At the RPBE level, trigonal CoCuSbP (P3m1, No. 156) ((11-20) biaxial strain, ε = +1%) shows a calculated energy gap of 0.0 eV.

At the DFT (PBE) level, monoclinic RuPtNi2Si4 (Pm, No. 6) shows a DOS near E_F (about ±0.2 eV) of 0.357 states/eV per atom.